At the WC level, Cr-site Pd in MgCr2S4 (magnesium thiochromite) (space group Fd-3m) (25% Pd substitution) (remark: doubtful: the moment doesn't fit the electron count, so bands are partly filled on this k-mesh) shows a net μ_spin per cell of 8.438 Bohr magnetons and a maximum spin magnetic moment on a single atom of 2.752 Bohr magnetons.

At the vdW-DF-C09 level, a neutral C-on-Ge antisite defect in Si2CGe (space group R3m) (biaxial ε∥ = +0.5%, (0001) plane in the ordered lattice's basis, cell size 28 atoms) shows a D(E) averaged from about 0.4 eV below to about 0.4 eV above EF of 0.171 states/eV per atom.

According to HSEsol, AlGaAsSb (space group P3m1) has a computed energy gap of 0.78 eV.

According to GGA-PBE, a (001) slab of NaCl-type yttrium monosulphide (11.1 Å thick film) has an avg. NN distance rNN of 2.734 Å, a slab thickness between the outermost nuclei of 8.740 Å and a minimum interatomic distance of 2.685 Å.

At the GGA-PBEsol level, a (101) slab of Pt-Pb compound PtPb4 (space group P4/nbm) (6.7 Å thick film) shows a work function φ of 3.89 eV.

According to GGA-PBEsol, a (010) slab of Sr2CN2Cl2 (space group C2/m) (4.2 Å thick film) has an electron affinity of 1.95 eV.

According to GGA-PBEsol, a (11-20) slab of Al2NP (space group P3m1) (7.0 Å thick film) (remark: doubtful: it includes the strain energy of another functional's geometry) has a surface formation energy of 0.48 J/m^2.

According to PBE+D3, a thin (010)-oriented layer of In-Sn compound InSn (~10 Å slab cut parallel to {110} of the cubic parent structure, with Tl occupying the outermost In sites) has a work function φ of 3.74 eV.

According to GGA-PBEsol, a (100) slab of Hf2CN (space group C2/m) (9.7 Å thick film) has a work function φ of 3.29 eV.

According to optB88-vdW, Se-site I in PdTeSe (space group P3m1) (1 out of 9) has a D(E) averaged from about 0.4 eV below to about 0.4 eV above EF of 0.485 states/eV per atom.

According to optB86b-vdW, Y2SeTe2 (space group Amm2) has a volume of 35.3 Å³/atom.

At the r²SCAN level, Li-site Ni in LiSrTiH6 (lithium strontium titanium hydride) (space group F-43m) (1 out of 4) (remark: doubtful) shows a lattice parameter a of 7.544 Å, a mean dopant-site bond length (CN = 6) of 1.755 Å and a ΔV_atom/V_atom of -3.635 %.